Q: What does optB88-vdW//rev-vdW-DF2 give for Rh(MeCp)(chd) adsorbed on Rh(211) precovered with 7.9 NH per nm² (1.78 nm² cell, chd: 1,3-cyclohexadiene) (remark: the same calculation in rev-vdW-DF2 missed its lab check on clean surfaces)?
A: The E_ads (negative if bound) is -1.22 eV.

Q: What does vdW-DF2 give for NiCp2 adsorbed on bare RuAl(110) (coverage 1.00 per nm², intact) (remark: the same calculation in r2SCAN+rVV10 missed its lab check; partly dissociated, with a bond stretched by over 18%)?
A: The adsorption energy E_ads (negative = exothermic) is -1.88 eV.